First-principles data

Task: estimate the DFT-r2SCAN result for BaPd2Au (space group R-3m, #166).
Answer: unit-cell parameter a 4.668 Å, unit cell dimension c 15.71 Å, density 9.194 g/cm3, average nearest-neighbour interatomic distance 2.781 Å and shortest interatomic distance 2.718 Å

Task: estimate the DFT-r2SCAN result for Sb substituting for Si in orthorhombic Ba2SiO4 (space group Pnma) (1 in 4).
Answer: unit-cell parameter a 7.511 Å, b-axis length 5.988 Å, unit cell dimension c 10.41 Å, ⟨d⟩ from the doped site to its 4 NNs 1.960 Å and per-atom volume change ΔV/V0 4.534 %

Q: What does DFT-HSE06 give for neutral hafnium on the cobalt site (Hf_Co) in HfCoPtIn (space group R3m, #160) (cell size N_atoms = 32)?
A: The D(E) averaged from about 0.4 eV below to about 0.4 eV above EF is 0.180 states/eV per atom, the spin polarisation of the electronic states near the Fermi level is 49.00 %, the total spin moment per cell is 4.237 μB and the largest single-site spin moment (m_max) is 1.879 μB.

Q: What does CHGNet 0.3.0 (machine-learned potential) give for the (0001) facet of plutonium(III) chloride (PuCl3) (space group P6_3/m, #176) (4.2-Å-thick slab)?
A: The surface formation energy is 0.04 J m-2.

Task: estimate the PET-OMAD-S (machine-learned potential) result for CdHgS2 (space group Cmmm, #65).
Answer: cell volume per atom 26.3 A^3/atom

Q: What does DFT-PBEsol give for a (001) film of Ti2NbGe6 (about 14 Å thick ({0001} on the underlying hexagonal axes), with Zr for the outermost Ti)?
A: The D(E) averaged from about 0.2 eV below to about 0.2 eV above EF is 0.532 states/eV per atom.

Task: estimate the DFT-PBEsol result for the (110) surface of RuPtZnAl (space group F-43m) (17.0 Å film).
Answer: calculated bandgap energy 0.00 eV

Q: What does DFT-r2SCAN give for neutral calcium on the barium site (Ca_Ba) in BaCaIrGa (space group R3m, #160) (cell size N_atoms = 28)?
A: The mean outward relaxation of the nearest neighbours around the defect is 0.018 Å and the largest displacement magnitude among host-lattice atoms is 0.077 Å.

Q: What does DFT-r2SCAN give for Pb substituting for In (11-fold site) in Ni4Ag3In3 (space group P-3m1) (1 in 9)?
A: The unit-cell parameter a is 4.299 Å, the unit cell dimension c is 10.45 Å, the ⟨d⟩ from the doped site to its 11 NNs is 2.888 Å and the per-atom volume change ΔV/V0 is 0.665 %.

Q: What does r2SCAN+D3(BJ) give for a sheet of AcSbOSe2 (space group P4/nmm) (1 layer)?
A: The cleavage energy Ecl is 0.53 J m-2.

Task: estimate the vdW-DF-cx result for Ti3Zr2C2N3 (space group C2/m) (remark: doubtful: it includes the strain energy of another functional's geometry).
Answer: formation enthalpy -1.72 eV per atom

Q: What does HISS give for a sheet of Zr2TaSnSe8 (space group Pm) (2 layers)?
A: The vacuum work function is 5.52 eV.

Task: estimate the r2SCAN+rVV10 result for a chromium-on-iron substitution (Cr_Fe) (site 3 of 5) in Fe14AlSi (space group P4/mmm, #123) (1 of 28 replaced) (remark: doubtful).
Answer: D(E) averaged from about 0.4 eV below to about 0.4 eV above EF 0.617 states/eV per atom, spin polarisation of the electronic states near the Fermi level -41.92 %, total spin moment per cell 66.33 μB and largest single-site spin moment (m_max) 2.848 μB

Q: What does DFT-PBEsol give for TiNiSi-type LaPdSn?
A: The θD from the mean sound velocity is 215.6 K.

Task: estimate the HISS result for PtAu3 (space group Pmm2, #25).
Answer: D(E) averaged from about 0.4 eV below to about 0.4 eV above EF 0.282 states/eV per atom

Task: estimate the DFT-PBEsol result for the (0001) surface of Ir4Ni (space group R-3m) (10.7 Å film).
Answer: vacuum work function 5.61 eV

Task: estimate the DFT-r2SCAN result for a (001) film of RhAsTe (t ≈ 12 Å, outermost As atoms replaced with P).
Answer: E_vac − E_CBM 4.72 eV

Q: What does DFT-r2SCAN give for a neutral Si-on-Ti antisite (site 3 of 3) in HfTi3Si2C6 (space group P3m1) (48-atom cell)?
A: The mean outward relaxation of the nearest neighbours around the defect is -0.102 Å and the largest displacement magnitude among host-lattice atoms is 0.108 Å.

Task: estimate the DFT-PBEsol result for a tin-on-indium substitution (Sn_In) (site 2 of 2) in Y3Sc2In2N7 (space group Imm2, #44) (1 of 4 replaced).
Answer: substitution energy E_sub 0.18 eV

Q: What does HSE12s give for Sc6PtSe2(10-10) (space group P-62m, #189) (12.9-Å-thick slab)?
A: The vacuum work function is 3.30 eV.

Task: estimate the DFT-r2SCAN result for the (100) surface of Ba3Sr2Ca (space group Cmmm) (13.3 Å film) (remark: doubtful).
Answer: D(E) averaged from about 0.2 eV below to about 0.2 eV above EF 1.287 states/eV per atom

Q: What does PBEsol+SOC give for A15 triniobium germanide?
A: The D(E) averaged from about 0.4 eV below to about 0.4 eV above EF is 1.134 states/eV per atom.

Q: What does rMS-RPBEl give for an antimony-on-germanium substitution (Sb_Ge) (site 1 of 4) in Ni6PtGe4 (space group P3m1, #156) (1 of 12 replaced) (remark: doubtful: it includes the strain energy of another functional's geometry)?
A: The substitution energy E_sub is 0.04 eV.

Q: What does r2SCAN+D3(BJ)-ATM give for a neutral As-on-Ga antisite (site 1 of 2) in InGaAs2 (space group Pmm2) (24-atom cell, from the pure elements)?
A: The defect formation energy is 2.26 eV.